{"compound": "Cd3Zn2Se2Te3", "space_group": "Imm2", "method": "DFT-PBEsol", "remark": "without LO-TO splitting", "highest phonon wavenumber at q = 0 (without LO–TO splitting) [1/cm]": 195}
{"compound": "NbMo3As6", "space_group": "Cm", "method": "hybrid DFT (HSE06)", "mean density of states in a window of roughly ±0.4 eV centred on E_F [states/eV per atom]": 0.324}
{"compound": "trigonal SrPb2Te3", "space_group": "P-3m1", "system": "neutral V_Te center (next to 6 Pb), 24 atoms/cell", "method": "evGW0@PBEsol", "theoretical largest eigenvalue gap in the neighborhood of the Fermi level [eV]": 1.321, "theoretical E_gap (HOMO-LUMO) [eV]": 1.321}
{"compound": "TaNbMoMn", "space_group": "P4mm", "method": "DFT (r2SCAN)", "a-axis lattice constant [angstrom]": 3.140, "c-axis lattice parameter [angstrom]": 6.281}
{"compound": "MnGe4Se5", "space_group": "I4", "system": "(110) surface, 12.3 Å film", "method": "DFT (LDA)", "valence band maximum below the vacuum level [eV]": 4.47}
{"compound": "hexagonal IrGa2(10-10)", "space_group": "P-62m", "system": "12.3 Å slab", "method": "hybrid DFT (HSE06)", "theoretical electronic band gap [eV]": 0.00}
{"compound": "tetragonal NbRhAl2", "space_group": "P4/mmm", "method": "PET-OMAD-S (machine-learned potential)", "volume per atom [Å³ per atom]": 14.8}
{"compound": "monoclinic TaSn3SSe7", "space_group": "Pm", "system": "sheet, number of layers: 2", "method": "BEEF-vdW", "vacuum work function [eV]": 5.59}